Calculated properties

## a single C adatom on Pd(100)
PBEsol results
remark: the saddle lies beneath the surface
distance to the nearest Pd atom (at the easiest hop's saddle): 1.85 Å
height above the clean surface's outermost atom (at the easiest hop's saddle): -0.41 Å
Bader charge (at the easiest hop's saddle): -0.25 e
magnitude of its Hirshfeld spin moment (at the easiest hop's saddle): 0.00 μB